At the transition-state theory on PBE0-D3(BJ) level, the gas-phase reaction Ge(OiPr)2 → Ge(OH)(OiPr) + propene (remark: not checked against measurements) shows a base-10 logarithm of the high-pressure limiting rate constant (in s⁻¹) at 200 °C of -13.9, a base-10 logarithm of the high-pressure limiting rate constant (in s⁻¹) at 300 °C of -9.0 and a base-10 logarithm of the high-pressure limiting rate constant (in s⁻¹) at 400 °C of -5.6.

At the transition-state theory on ωB97M-V//PBE0-D3(BJ) level, the gas-phase reaction SbH2(OMe) → SbH3 + HCHO (remark: not checked against measurements) shows a base-10 logarithm of the high-pressure limiting rate constant (in s⁻¹) at 200 °C of -13.6, a base-10 logarithm of the high-pressure limiting rate constant (in s⁻¹) at 300 °C of -8.9 and a base-10 logarithm of the high-pressure limiting rate constant (in s⁻¹) at 400 °C of -5.6.

At the transition-state theory on r2SCAN-D4//PBE0-D3(BJ) level, the gas-phase reaction AsH2(NEtMe) → AsH2(NHMe) + C2H4 (remark: not checked against measurements) shows a base-10 logarithm of the high-pressure limiting rate constant (in s⁻¹) at 200 °C of -15.0, a base-10 logarithm of the high-pressure limiting rate constant (in s⁻¹) at 300 °C of -10.0 and a base-10 logarithm of the high-pressure limiting rate constant (in s⁻¹) at 400 °C of -6.5.

At the transition-state theory on CCSD(T)//PBE0-D3(BJ) level, the gas-phase reaction GaH2(NHMe) → GaH + MeNH2 (remark: not checked against measurements) shows a base-10 logarithm of the high-pressure limiting rate constant (in s⁻¹) at 200 °C of -14.7, a base-10 logarithm of the high-pressure limiting rate constant (in s⁻¹) at 300 °C of -9.7 and a base-10 logarithm of the high-pressure limiting rate constant (in s⁻¹) at 400 °C of -6.3.

According to transition-state theory on ωB97M(2)//ωB97M-V, the gas-phase reaction Hf(NiPr2)4 → HfH(NiPr2)3 + iPrN=CMe2 (remark: not checked against measurements) has a base-10 logarithm of the high-pressure limiting rate constant (in s⁻¹) at 200 °C of -5.6, a base-10 logarithm of the high-pressure limiting rate constant (in s⁻¹) at 300 °C of -2.4 and a base-10 logarithm of the high-pressure limiting rate constant (in s⁻¹) at 400 °C of -0.1.

According to transition-state theory on PBE0-D3(BJ), the gas-phase reaction BH2(NH2) → BH + NH3 (remark: not checked against measurements; the saddle lies below the separated products) has a base-10 logarithm of the high-pressure limiting rate constant (in s⁻¹) at 200 °C of -39.3, a base-10 logarithm of the high-pressure limiting rate constant (in s⁻¹) at 300 °C of -29.4 and a base-10 logarithm of the high-pressure limiting rate constant (in s⁻¹) at 400 °C of -22.5.

According to transition-state theory on r2SCAN-D4//ωB97M-V, the gas-phase reaction Ti(nBu)(NMe2)3 → TiH(NMe2)3 + C4H8 (C4H8: 1-butene) (remark: not checked against measurements) has a base-10 logarithm of the high-pressure limiting rate constant (in s⁻¹) at 200 °C of -4.1, a base-10 logarithm of the high-pressure limiting rate constant (in s⁻¹) at 300 °C of -1.2 and a base-10 logarithm of the high-pressure limiting rate constant (in s⁻¹) at 400 °C of 0.9.

At the transition-state theory on PBE0-D3(BJ)//ωB97M-V level, the gas-phase reaction Mo(OtBu)4 → Mo(OH)(OtBu)3 + Me2C=CH2 (remark: not checked against measurements; the functionals disagree widely; a ground state's spin is unsure; the products need a change of spin) shows a base-10 logarithm of the high-pressure limiting rate constant (in s⁻¹) at 200 °C of -9.8, a base-10 logarithm of the high-pressure limiting rate constant (in s⁻¹) at 300 °C of -5.6 and a base-10 logarithm of the high-pressure limiting rate constant (in s⁻¹) at 400 °C of -2.7.

At the transition-state theory on ωB97M-V//PBE0-D3(BJ) level, the gas-phase reaction Ba(OEt)2 → Ba(OH)(OEt) + C2H4 (remark: not checked against measurements) shows a base-10 logarithm of the high-pressure limiting rate constant (in s⁻¹) at 200 °C of -14.0, a base-10 logarithm of the high-pressure limiting rate constant (in s⁻¹) at 300 °C of -9.1 and a base-10 logarithm of the high-pressure limiting rate constant (in s⁻¹) at 400 °C of -5.7.

According to transition-state theory on PBE0-D3(BJ), the gas-phase reaction CoHBr → Co + HBr (remark: not checked against measurements; the saddle lies below the separated products) has a base-10 logarithm of the high-pressure limiting rate constant (in s⁻¹) at 200 °C of -9.1, a base-10 logarithm of the high-pressure limiting rate constant (in s⁻¹) at 300 °C of -5.2 and a base-10 logarithm of the high-pressure limiting rate constant (in s⁻¹) at 400 °C of -2.5.

At the transition-state theory on ωB97M(2)//PBE0-D3(BJ) level, the gas-phase reaction GeCl3(OEt) → GeHCl3 + MeCHO (remark: not checked against measurements) shows a base-10 logarithm of the high-pressure limiting rate constant (in s⁻¹) at 200 °C of -17.8, a base-10 logarithm of the high-pressure limiting rate constant (in s⁻¹) at 300 °C of -12.2 and a base-10 logarithm of the high-pressure limiting rate constant (in s⁻¹) at 400 °C of -8.3.

According to transition-state theory on ωB97M(2)//PBE0-D3(BJ), the gas-phase reaction Zr(NEt2)4 → Zr(NHEt)(NEt2)3 + C2H4 (remark: not checked against measurements) has a base-10 logarithm of the high-pressure limiting rate constant (in s⁻¹) at 200 °C of -16.7, a base-10 logarithm of the high-pressure limiting rate constant (in s⁻¹) at 300 °C of -11.5 and a base-10 logarithm of the high-pressure limiting rate constant (in s⁻¹) at 400 °C of -7.8.

According to transition-state theory on ωB97M(2)//PBE0-D3(BJ), the gas-phase reaction SiH3(NiPr2) → SiH2 + HNiPr2 (remark: not checked against measurements) has a base-10 logarithm of the high-pressure limiting rate constant (in s⁻¹) at 200 °C of -17.6, a base-10 logarithm of the high-pressure limiting rate constant (in s⁻¹) at 300 °C of -12.2 and a base-10 logarithm of the high-pressure limiting rate constant (in s⁻¹) at 400 °C of -8.4.

According to transition-state theory on CCSD(T)//PBE0-D3(BJ), the gas-phase reaction LaEt3 → LaHEt2 + C2H4 (remark: not checked against measurements; the saddle lies below the separated products) has a base-10 logarithm of the high-pressure limiting rate constant (in s⁻¹) at 200 °C of 4.3, a base-10 logarithm of the high-pressure limiting rate constant (in s⁻¹) at 300 °C of 5.9 and a base-10 logarithm of the high-pressure limiting rate constant (in s⁻¹) at 400 °C of 7.1.

According to transition-state theory on ωB97M-V//PBE0-D3(BJ), the gas-phase reaction Si(NEt2)4 → Si(NHEt)(NEt2)3 + C2H4 (remark: not checked against measurements) has a base-10 logarithm of the high-pressure limiting rate constant (in s⁻¹) at 200 °C of -18.2, a base-10 logarithm of the high-pressure limiting rate constant (in s⁻¹) at 300 °C of -12.6 and a base-10 logarithm of the high-pressure limiting rate constant (in s⁻¹) at 400 °C of -8.6.

At the transition-state theory on r2SCAN-D4//PBE0-D3(BJ) level, the gas-phase reaction Hf(OtBu)4 → Hf(OH)(OtBu)3 + Me2C=CH2 (remark: not checked against measurements) shows a base-10 logarithm of the high-pressure limiting rate constant (in s⁻¹) at 200 °C of -13.0, a base-10 logarithm of the high-pressure limiting rate constant (in s⁻¹) at 300 °C of -8.6 and a base-10 logarithm of the high-pressure limiting rate constant (in s⁻¹) at 400 °C of -5.4.

According to transition-state theory on r2SCAN-D4//PBE0-D3(BJ), the gas-phase reaction Mo(OEt)5 → MoH(OEt)4 + MeCHO (remark: not checked against measurements; the saddle lies below the separated products) has a base-10 logarithm of the high-pressure limiting rate constant (in s⁻¹) at 200 °C of -6.2, a base-10 logarithm of the high-pressure limiting rate constant (in s⁻¹) at 300 °C of -2.7 and a base-10 logarithm of the high-pressure limiting rate constant (in s⁻¹) at 400 °C of -0.3.

At the transition-state theory on CCSD(T)//PBE0-D3(BJ) level, the gas-phase reaction NbH(OEt)4 → Nb(OEt)3 + EtOH (remark: not checked against measurements; the saddle lies below the separated products) shows a base-10 logarithm of the high-pressure limiting rate constant (in s⁻¹) at 200 °C of -8.2, a base-10 logarithm of the high-pressure limiting rate constant (in s⁻¹) at 300 °C of -4.4 and a base-10 logarithm of the high-pressure limiting rate constant (in s⁻¹) at 400 °C of -1.7.

At the transition-state theory on PBE0-D3(BJ) level, the gas-phase reaction SiH3(OEt) → SiH4 + MeCHO (remark: not checked against measurements) shows a base-10 logarithm of the high-pressure limiting rate constant (in s⁻¹) at 200 °C of -17.9, a base-10 logarithm of the high-pressure limiting rate constant (in s⁻¹) at 300 °C of -12.5 and a base-10 logarithm of the high-pressure limiting rate constant (in s⁻¹) at 400 °C of -8.6.

At the transition-state theory on ωB97M(2)//PBE0-D3(BJ) level, the gas-phase reaction Zr(nPr)(NMe2)3 → ZrH(NMe2)3 + propene (remark: not checked against measurements) shows a base-10 logarithm of the high-pressure limiting rate constant (in s⁻¹) at 200 °C of -1.8, a base-10 logarithm of the high-pressure limiting rate constant (in s⁻¹) at 300 °C of 0.8 and a base-10 logarithm of the high-pressure limiting rate constant (in s⁻¹) at 400 °C of 2.7.

At the transition-state theory on CCSD(T)//PBE0-D3(BJ) level, the gas-phase reaction In(NEtMe)3 → InH(NEtMe)2 + MeN=CHMe (remark: not checked against measurements) shows a base-10 logarithm of the high-pressure limiting rate constant (in s⁻¹) at 200 °C of -2.7, a base-10 logarithm of the high-pressure limiting rate constant (in s⁻¹) at 300 °C of 0.0 and a base-10 logarithm of the high-pressure limiting rate constant (in s⁻¹) at 400 °C of 2.0.

At the transition-state theory on ωB97M(2)//PBE0-D3(BJ) level, the gas-phase reaction BCl2(NEt2) → BCl2(NHEt) + C2H4 (remark: not checked against measurements) shows a base-10 logarithm of the high-pressure limiting rate constant (in s⁻¹) at 200 °C of -24.5, a base-10 logarithm of the high-pressure limiting rate constant (in s⁻¹) at 300 °C of -17.7 and a base-10 logarithm of the high-pressure limiting rate constant (in s⁻¹) at 400 °C of -12.9.

At the transition-state theory on ωB97M-V//PBE0-D3(BJ) level, the gas-phase reaction SeH(OiPr) → Se + iPrOH (remark: not checked against measurements; the products need a change of spin) shows a base-10 logarithm of the high-pressure limiting rate constant (in s⁻¹) at 200 °C of -5.5, a base-10 logarithm of the high-pressure limiting rate constant (in s⁻¹) at 300 °C of -2.2 and a base-10 logarithm of the high-pressure limiting rate constant (in s⁻¹) at 400 °C of 0.1.

According to transition-state theory on ωB97M(2)//PBE0-D3(BJ), the gas-phase reaction SnCl3(O2CH) → SnHCl3 + CO2 (remark: not checked against measurements) has a base-10 logarithm of the high-pressure limiting rate constant (in s⁻¹) at 200 °C of -6.8, a base-10 logarithm of the high-pressure limiting rate constant (in s⁻¹) at 300 °C of -3.3 and a base-10 logarithm of the high-pressure limiting rate constant (in s⁻¹) at 400 °C of -0.8.

At the transition-state theory on ωB97M-V//PBE0-D3(BJ) level, the gas-phase reaction GeMe3(OEt) → GeMe3(OH) + C2H4 (remark: not checked against measurements) shows a base-10 logarithm of the high-pressure limiting rate constant (in s⁻¹) at 200 °C of -15.7, a base-10 logarithm of the high-pressure limiting rate constant (in s⁻¹) at 300 °C of -10.5 and a base-10 logarithm of the high-pressure limiting rate constant (in s⁻¹) at 400 °C of -6.9.

According to transition-state theory on r2SCAN-D4//PBE0-D3(BJ), the gas-phase reaction TaF4(NMe2) → TaHF4 + MeN=CH2 (remark: not checked against measurements; the saddle lies below the separated products) has a base-10 logarithm of the high-pressure limiting rate constant (in s⁻¹) at 200 °C of -7.4, a base-10 logarithm of the high-pressure limiting rate constant (in s⁻¹) at 300 °C of -3.8 and a base-10 logarithm of the high-pressure limiting rate constant (in s⁻¹) at 400 °C of -1.3.

According to transition-state theory on ωB97M-V//PBE0-D3(BJ), the gas-phase reaction Al(OiPr)3 → Al(OH)(OiPr)2 + propene (remark: not checked against measurements) has a base-10 logarithm of the high-pressure limiting rate constant (in s⁻¹) at 200 °C of -14.5, a base-10 logarithm of the high-pressure limiting rate constant (in s⁻¹) at 300 °C of -9.4 and a base-10 logarithm of the high-pressure limiting rate constant (in s⁻¹) at 400 °C of -5.8.

According to transition-state theory on ωB97M-V//PBE0-D3(BJ), the gas-phase reaction Ge(OiPr)4 → Ge(OH)(OiPr)3 + propene (remark: not checked against measurements) has a base-10 logarithm of the high-pressure limiting rate constant (in s⁻¹) at 200 °C of -13.1, a base-10 logarithm of the high-pressure limiting rate constant (in s⁻¹) at 300 °C of -8.3 and a base-10 logarithm of the high-pressure limiting rate constant (in s⁻¹) at 400 °C of -4.9.

According to transition-state theory on r2SCAN-D4//PBE0-D3(BJ), the gas-phase reaction SiF3(NEt2) → SiHF3 + EtN=CHMe (remark: not checked against measurements) has a base-10 logarithm of the high-pressure limiting rate constant (in s⁻¹) at 200 °C of -17.8, a base-10 logarithm of the high-pressure limiting rate constant (in s⁻¹) at 300 °C of -12.4 and a base-10 logarithm of the high-pressure limiting rate constant (in s⁻¹) at 400 °C of -8.6.

According to transition-state theory on ωB97M(2)//PBE0-D3(BJ), the gas-phase reaction Ge(OMe)4 → GeH(OMe)3 + HCHO (remark: not checked against measurements) has a base-10 logarithm of the high-pressure limiting rate constant (in s⁻¹) at 200 °C of -17.3, a base-10 logarithm of the high-pressure limiting rate constant (in s⁻¹) at 300 °C of -11.8 and a base-10 logarithm of the high-pressure limiting rate constant (in s⁻¹) at 400 °C of -8.0.

According to transition-state theory on ωB97M-V//PBE0-D3(BJ), the gas-phase reaction Ba(OtBu)2 → Ba(OH)(OtBu) + Me2C=CH2 (remark: not checked against measurements) has a base-10 logarithm of the high-pressure limiting rate constant (in s⁻¹) at 200 °C of -15.3, a base-10 logarithm of the high-pressure limiting rate constant (in s⁻¹) at 300 °C of -10.3 and a base-10 logarithm of the high-pressure limiting rate constant (in s⁻¹) at 400 °C of -6.8.

At the transition-state theory on PBE0-D3(BJ) level, the gas-phase reaction Ti(nPr)Cl3 → TiHCl3 + propene (remark: not checked against measurements; the saddle lies below the separated products) shows a base-10 logarithm of the high-pressure limiting rate constant (in s⁻¹) at 200 °C of -1.6, a base-10 logarithm of the high-pressure limiting rate constant (in s⁻¹) at 300 °C of 1.0 and a base-10 logarithm of the high-pressure limiting rate constant (in s⁻¹) at 400 °C of 2.9.